Relaxed structures from a DFT study of Ga on Si's site near the interface of SiO2 on the polar faces of Al0.25Ga0.75N

They can include metastable forms and reference structures, such as a clean host or a free molecule. Learned potentials proposed many of the starting structures, and made any amorphous part.

A periodic cell (Al40Ga119H12N150O146Si65, charge +1), relaxed in HSE06:
532
Lattice="11.0371 11.4701 0 -11.9201 11.4701 0 0.8757 -0.6175 24.9292" pbc="T T T"
N -2.982 7.179 0.499
N -9.174 8.835 0.459
N 2.301 8.837 0.459
N -3.425 18.643 0.497
N -6.851 11.063 0.607
N 4.625 11.06 0.597
N -2.073 4.156 0.693
N 3.295 5.715 0.732
N 0.162 6.445 0.719
N -6.054 7.932 0.703
N 5.423 7.929 0.698
N -2.518 15.623 0.709
N 2.856 17.184 0.73
N -0.278 17.911 0.722
N -5.681 16.36 0.764
N 5.8 16.361 0.753
N -1.105 1.131 0.938
N 1.036 3.392 0.861
N -0.723 9.564 0.865
N -3.693 10.322 0.871
N 7.786 10.316 0.853
N -10.035 11.881 0.88
N 1.441 11.882 0.887
N -4.694 13.373 0.897
N 6.785 13.371 0.875
N 0.592 14.86 0.871
N -1.162 21.03 0.852
N -1.55 12.603 0.957
N -7.786 14.162 0.968
N 3.694 14.161 0.963
Ga -1.183 7.711 1.242
Ga -7.383 9.299 1.224
Ga 4.095 9.297 1.22
Ga -1.625 19.18 1.237
Ga -0.323 4.697 1.346
Ga -3.448 5.406 1.252
Ga 1.921 7.031 1.274
Ga -4.257 8.51 1.317
Ga 7.22 8.509 1.31
Al -10.423 10.062 1.285
Al 1.054 10.062 1.291
Ga -8.174 12.316 1.323
Ga 3.308 12.314 1.319
Ga -3.892 16.876 1.26
Ga 1.483 18.501 1.274
Ga -2.464 2.391 1.409
Ga 2.788 3.972 1.435
Al 5.018 6.172 1.385
Al 9.489 10.852 1.438
Ga -5.127 11.553 1.369
Ga 6.355 11.551 1.352
Ga -2.907 13.862 1.43
Ga 2.348 15.441 1.43
Ga -0.765 16.167 1.353
Al 4.58 17.641 1.381
Al 0.594 1.652 1.463
Al -1.991 10.855 1.456
Al 0.151 13.121 1.476
Ga -6.013 14.639 1.516
Ga 5.471 14.638 1.502
N -3.441 5.452 3.243
N -1.203 7.723 3.224
N -7.371 9.228 3.229
N 4.107 9.226 3.223
N 1.101 9.982 3.213
N -1.646 19.19 3.218
N 0.662 21.452 3.205
N 0.629 1.644 3.327
N -0.308 4.693 3.292
N 5.004 6.22 3.287
N 1.971 7.014 3.262
N -4.317 8.486 3.269
N 7.158 8.483 3.26
N -2.034 10.798 3.333
N 9.446 10.793 3.312
N -5.144 11.559 3.324
N 6.335 11.558 3.303
N -8.192 12.325 3.297
N 3.288 12.324 3.294
N 0.182 13.112 3.343
N -0.752 16.161 3.302
N -3.886 16.919 3.255
N 4.566 17.689 3.283
N 1.531 18.483 3.262
N 2.808 3.999 3.37
N -2.946 13.875 3.38
N 8.535 13.876 3.352
N -6.012 14.675 3.431
N 5.471 14.676 3.414
N 2.366 15.468 3.365
Ga 1.029 3.438 3.947
Ga -2.086 4.21 3.923
Al 3.259 5.752 3.914
Ga 0.166 6.483 3.878
Ga -2.964 7.221 3.896
Al -6.055 7.988 3.866
Al 5.422 7.99 3.867
Al 2.386 8.757 3.883
Ga -0.696 9.5 3.869
Ga -3.818 10.272 3.926
Ga 7.662 10.273 3.911
Ga -6.907 11.02 3.923
Ga 4.579 11.016 3.914
Ga -9.97 11.797 3.876
Ga 1.514 11.795 3.877
Ga -1.597 12.593 3.945
Ga 9.884 12.593 3.925
Ga 3.685 14.127 3.94
Ga 0.592 14.909 3.945
Ga -2.53 15.685 3.935
Al -5.604 16.449 3.924
Al 5.882 16.446 3.915
Al 2.822 17.22 3.907
Ga -0.276 17.956 3.875
Ga -3.408 18.696 3.893
Al 1.943 20.229 3.883
Ga -1.137 20.971 3.859
Ga -4.714 13.343 3.981
Ga 6.772 13.342 3.963
Ga -7.803 14.126 3.951
N 3.228 5.76 5.819
N -2.954 7.248 5.85
N -6.064 8.027 5.779
N 5.413 8.028 5.781
N 2.403 8.74 5.808
N -0.71 9.517 5.824
N -9.981 11.809 5.824
N 1.501 11.81 5.828
N -5.602 16.447 5.821
N 5.888 16.445 5.81
N 2.791 17.225 5.811
N -3.398 18.721 5.847
N 1.962 20.208 5.812
N -1.145 20.98 5.809
N 0.994 3.445 5.879
N -2.036 4.215 5.87
N 0.186 6.456 5.856
N -3.851 10.311 5.895
N 7.627 10.307 5.869
N -6.88 11.01 5.891
N 4.604 11.003 5.879
N -1.605 12.585 5.903
N 9.88 12.58 5.861
N -4.73 13.312 5.928
N 6.754 13.308 5.898
N -7.811 14.12 5.894
N 3.677 14.124 5.879
N 0.557 14.912 5.882
N -2.481 15.686 5.895
N -0.256 17.922 5.854
Al -0.296 4.698 6.449
Al 1.926 6.99 6.429
Al -7.339 9.254 6.443
Ga 1.059 10.024 6.449
Ga 9.433 10.78 6.441
Ga 8.544 13.867 6.448
Ga 2.346 15.429 6.448
Al -0.728 16.169 6.449
Al 1.488 18.452 6.415
Ga 0.612 21.502 6.448
Ga 0.616 1.622 6.465
Ga 2.775 3.964 6.455
Ga -3.396 5.462 6.509
Ga 5.003 6.254 6.501
Ga -1.176 7.741 6.462
Ga -4.306 8.5 6.493
Ga 7.171 8.512 6.492
Al 4.137 9.254 6.451
Ga -2.048 10.771 6.459
Al -5.16 11.553 6.488
Al 6.33 11.556 6.473
Ga -8.225 12.31 6.479
Ga 3.275 12.313 6.457
Ga 0.191 13.095 6.451
Ga -2.95 13.878 6.454
Ga -6.037 14.665 6.483
Ga 5.463 14.658 6.474
Ga -3.853 16.949 6.505
Ga 4.571 17.713 6.487
Ga -1.618 19.216 6.455
N -0.295 4.67 8.334
N 1.926 6.976 8.335
N -0.721 16.129 8.337
N 1.49 18.425 8.321
N 0.651 1.577 8.409
N 2.806 3.926 8.392
N -1.206 7.781 8.408
N -7.305 9.232 8.358
N 4.166 9.231 8.368
N 1.06 10.092 8.401
N -2.04 10.79 8.447
N 9.442 10.761 8.378
N -5.165 11.575 8.391
N 6.328 11.576 8.368
N -8.248 12.352 8.439
N 3.251 12.36 8.401
N 0.204 13.041 8.431
N -2.95 13.86 8.425
N 8.542 13.853 8.367
N -6.063 14.701 8.444
N 5.434 14.698 8.427
N 2.367 15.38 8.387
N -1.647 19.235 8.406
N 0.62 21.559 8.414
N -3.44 5.444 8.461
N 5.052 6.249 8.496
N -4.349 8.481 8.457
N 7.128 8.483 8.46
N -3.899 16.925 8.459
N 4.617 17.706 8.48
Ga -1.598 12.594 8.828
Ga 0.116 6.465 8.933
Al -7.819 14.149 8.937
Al 3.69 14.145 8.92
Ga -0.319 17.936 8.928
Ga 1.935 20.229 8.901
Ga 1.028 3.39 9.028
Ga -2.061 4.163 9.008
Ga 3.264 5.695 9.032
Ga 2.368 8.777 8.956
Ga -3.839 10.272 9.014
Ga 7.662 10.284 8.992
Ga -6.928 11.033 9.027
Ga 4.573 11.038 9.006
Al -9.971 11.834 9.036
Al 1.549 11.818 9.005
Ga 9.869 12.567 8.961
Ga -4.756 13.374 9.005
Ga 6.773 13.378 9.008
Ga 0.607 14.852 9.047
Ga -2.501 15.686 8.968
Ga 2.838 17.146 9.018
Ga -2.966 7.236 9.096
Al -6.069 7.995 9.126
Al 5.413 8.013 9.148
Ga -0.678 9.53 9.102
Al -5.615 16.43 9.131
Al 5.884 16.418 9.122
Ga -3.415 18.721 9.101
Ga -1.144 21.004 9.073
N -7.847 14.189 10.776
N 3.668 14.203 10.757
N 1.905 20.148 10.834
N -2.044 4.099 10.918
N 0.151 6.478 10.856
N 2.313 8.727 10.893
N -3.829 10.26 10.923
N 7.703 10.285 10.909
N 1.638 11.852 10.885
N 9.862 12.575 10.863
N -2.486 15.618 10.874
N -0.285 17.937 10.852
N 0.99 3.302 10.973
N 3.187 5.735 11.015
N -2.957 7.239 11.037
N -6.948 11.014 11.031
N 4.56 11.015 10.993
N -9.934 11.844 10.986
N -4.693 13.386 10.975
N 6.823 13.38 10.956
N 0.548 14.714 10.998
N 2.753 17.171 11.005
N -3.394 18.712 11.049
N -6.176 8.05 11.097
N 5.331 8.083 11.138
N -0.65 9.56 11.068
N -5.62 16.402 11.095
N 5.879 16.398 11.082
N -1.095 21.031 11.078
Al 1.863 6.981 11.181
N -1.619 12.511 11.215
Al 1.434 18.412 11.152
Ga 3.404 12.465 11.438
Al -2.986 13.942 11.373
Al 0.546 1.532 11.542
Ga -0.282 4.664 11.513
Ga 9.437 10.824 11.539
Ga -5.14 11.566 11.542
Ga 6.368 11.58 11.506
Ga -8.139 12.459 11.482
Al 8.588 13.831 11.535
Ga -0.701 16.118 11.496
Ga 2.731 3.901 11.645
Ga -4.327 8.49 11.645
Al -7.554 9.31 11.639
Ga -10.308 10.039 11.565
Al 0.259 12.913 11.609
Ga -6.142 14.568 11.589
Ga 5.399 14.551 11.567
Ga 2.325 15.342 11.639
Ga -3.315 5.398 11.655
Ga -1.142 7.714 11.72
Ga 7.204 8.552 11.678
Al 3.92 9.348 11.651
Ga 1.133 10.163 11.726
Ga -2.108 10.641 11.655
Ga -3.785 16.902 11.652
Ga -1.586 19.195 11.738
Ga 4.951 6.232 11.796
Ga 4.527 17.666 11.78
O -1.81 13.288 12.553
O 0.27 11.757 13.013
O -6.844 13.452 13.034
O 4.652 13.477 13.019
O -8.813 9.707 13.089
O 2.721 9.759 13.132
O 0.241 0.933 13.155
H 2.815 3.78 13.166
O -0.086 5.138 13.246
H -0.987 7.848 13.246
O 8.884 13.597 13.225
H 2.346 15.22 13.163
O -0.55 16.581 13.226
O 6.501 11.397 13.276
O -4.82 11.538 13.301
O -3.249 16.544 13.343
H -1.402 19.266 13.264
O -2.77 5.261 13.366
O -4.256 8.873 13.426
O 7.529 8.917 13.444
O 4.976 6.06 13.622
O 4.575 17.517 13.604
O -2.393 10.706 13.651
O 9.089 11.035 13.703
Si 9.864 12.545 13.934
Si -4.042 10.34 14.022
Si 7.504 10.411 14.025
Ga -1.137 11.995 14.121
Si -1.385 5.226 14.18
Si -1.853 16.549 14.152
O 3.254 7.687 14.648
Si -6.716 13.742 14.646
Si 4.776 13.746 14.632
O 2.926 19.202 14.637
Si -8.468 9.291 14.673
Si 3.027 9.274 14.7
O -5.545 14.888 14.757
O 5.963 14.87 14.782
O -7.132 10.15 14.885
Si 4.133 6.354 14.964
O 4.427 10.002 14.953
O -1.781 15.158 14.981
Si 3.765 17.848 14.956
O 3.307 14.209 15.13
O -1.31 3.983 15.203
O 3.005 5.211 15.228
O -1.364 6.531 15.174
O -8.187 14.171 15.153
O 2.611 16.735 15.231
O -1.809 17.804 15.195
O -0.84 1.443 15.467
O -4.595 10.44 15.545
O 5.153 12.473 15.537
O 6.944 10.492 15.55
O -6.269 12.511 15.578
O 0.738 14.818 15.641
O 1.162 3.217 15.664
O -0.979 12.787 15.666
Si 2.688 3.738 15.819
O -9.593 9.518 15.806
O 1.895 9.561 15.821
Si 2.287 15.262 15.808
O -3.694 5.556 15.9
Si -6.12 10.936 15.866
Si 5.396 10.916 15.862
O -4.184 17.04 15.877
Si -0.401 2.934 15.992
Si -0.784 14.367 15.974
Si -4.82 15.535 16.063
Si 6.703 15.519 16.077
O -6.367 6.576 16.324
Si -2.505 6.634 16.295
O 5.04 6.566 16.332
Si -2.959 18.071 16.282
O -2.818 8.232 16.519
O 8.712 8.211 16.465
O -0.55 9.643 16.616
O -3.788 14.48 16.712
O 7.713 14.451 16.744
O -0.979 21.115 16.657
O -6.009 15.726 17.144
Si 0.975 9.392 17.163
O 5.508 15.725 17.154
Si 0.546 20.848 17.165
Si 9.492 9.35 17.34
Si -1.991 9.368 17.341
O 2.953 3.79 17.389
O -6.602 10.569 17.352
O 4.931 10.585 17.363
O 2.553 15.273 17.377
O -1.302 14.629 17.499
O -0.834 3.037 17.558
O -2.867 10.711 17.592
O 8.608 10.683 17.626
Si 5.577 5.752 17.665
O -1.984 6.153 17.749
Si 5.182 17.225 17.662
O -2.469 17.606 17.748
O 1.084 7.938 17.914
O 0.648 19.395 17.92
Si -2.836 14.446 18.034
Si -2.383 2.935 18.072
O -10.008 10.524 18.223
O 1.417 10.541 18.233
O -4.527 6.254 18.495
O 6.911 6.255 18.492
O 4.377 5.626 18.725
Si 2.714 16.082 18.743
O 3.968 17.112 18.712
Si 3.117 4.604 18.751
O -1.565 8.918 18.838
O -2.975 13.042 18.795
O -2.042 20.333 18.839
Si -3.021 5.747 18.927
Si -6.533 11.016 18.907
Si 4.959 11.013 18.919
Si -3.427 11.506 18.913
O 8.48 13.018 18.854
Si -3.504 17.218 18.93
O 1.82 5.542 18.985
Si 8.054 11.475 18.953
O 1.41 17.006 18.984
O -2.867 4.135 19.064
O -5.002 11.423 19.127
O -7.419 12.359 19.123
O 4.07 12.357 19.126
O -3.355 15.604 19.056
O 6.484 11.394 19.193
Si 1.389 7.071 19.281
Si 0.956 18.526 19.284
Si -10.214 11.081 19.746
O 3.385 3.422 19.805
O -7 9.731 19.799
O 4.468 9.727 19.796
Si 1.251 11.099 19.761
O 2.979 14.897 19.793
O 2.107 1.162 19.956
O 2.621 7.813 20.01
O 1.675 12.646 19.956
O 2.179 19.281 20.017
O 11.213 10.823 20.15
Si -8.334 13.317 20.079
Si 3.159 13.321 20.076
Si -1.515 9.845 20.177
Si 9.972 9.803 20.168
O -2.808 10.791 20.227
O -0.275 10.868 20.201
O -2.55 6.471 20.284
O 0.109 6.914 20.282
O 8.687 10.755 20.258
O -3.008 17.931 20.285
O -0.333 18.338 20.272
Si -8.188 9.103 20.718
Si 3.282 9.105 20.717
O -9.31 10.262 20.801
O 2.159 10.263 20.798
Si -1.289 7.129 21.059
Si -1.727 18.568 21.052
O -1.462 8.721 21.314
O -1.867 20.161 21.314
O -7.582 13.359 21.504
O 3.896 13.361 21.508
O -6.115 11.227 22.104
O 5.35 11.222 22.105
O -7.829 8.658 22.244
O 3.641 8.662 22.244
O -1.379 6.476 22.57
Si -6.673 12.636 22.602
Si 4.802 12.634 22.605
O -1.823 17.917 22.564
O 5.362 4.209 23.239
O -5.329 8.644 23.187
O 6.153 8.636 23.178
O 4.925 15.682 23.232
O 0 4.292 23.296
O 1.566 7.314 23.262
O -0.437 15.751 23.314
O 1.131 18.778 23.263
O -1.261 1.923 23.391
O -2.693 4.104 23.397
O 2.764 4.705 23.359
O -4.074 6.264 23.411
O 7.402 6.255 23.41
O -5.487 13.421 23.386
O -1.713 13.389 23.408
O 5.99 13.418 23.384
O -3.134 15.576 23.413
O 2.326 16.172 23.358
O 1.556 0.871 23.522
Ga -5.449 10.383 23.541
Ga 6.027 10.374 23.534
O 1.109 12.348 23.535
O 4.679 6.618 23.561
O -2.746 8.337 23.592
O 8.743 8.325 23.577
Si 2.709 8.381 23.561
O 10.344 10.345 23.641
O -3.706 10.913 23.605
O 7.771 10.902 23.588
O 4.241 18.09 23.563
Si 2.274 19.846 23.559
Ga 1.202 5.574 23.691
Si -2.519 6.752 23.688
O -9.453 9.859 23.689
O 2.019 9.865 23.693
O -1.135 10.347 23.658
O -7.784 12.123 23.745
O 3.688 12.128 23.748
Ga -4.899 15.192 23.738
Ga 6.582 15.191 23.729
Ga 0.765 17.038 23.694
Si -2.961 18.209 23.683
Si -1.263 3.466 23.805
Si -1.706 14.932 23.82
Ga -0.192 0.59 23.885
Si 4.211 5.082 23.86
Si -5.322 7.24 23.855
Si 6.154 7.235 23.852
Ga -0.636 12.062 23.901
Si 3.774 16.552 23.857
Si 8.872 9.849 24.013
Si -2.608 9.858 24.031
Si -9.192 11.411 24.05
Si 2.282 11.415 24.057
H 1.94 2.756 24.767
H 0.095 9.05 24.775
H -3.851 12.725 24.802
H 7.624 12.724 24.781
H 1.49 14.217 24.777
H -0.34 20.511 24.763
H -6.811 13.58 24.885
H 4.666 13.579 24.88
